DFT results

Ca3Ga3Si2SbO14 (space group P321), +1.5% biaxial strain in the (0001) plane / DFT-HSE06 / computed band gap Eg: 5.3 eV
tetragonal HfFeAuSi2 (space group I-4m2) / DFT-r2SCAN / formation energy from the elements: -0.2 eV per atom
triclinic C8H5ClN4 (space group P-1) / DFT (LDA) (remark: doubtful: it includes the strain energy of another functional's geometry) / formation energy from the elements: -0.1 eV per atom
hexagonal GaB2 (space group P6/mmm) / DFT-PBEsol / density: 5.457 g/cc / mean nearest-neighbour distance: 1.997 angstrom / a-axis lattice constant: 3.055 angstrom / cell length c: 3.439 angstrom / average distance from the Ga site to its 12 nearest neighbors: 2.463 angstrom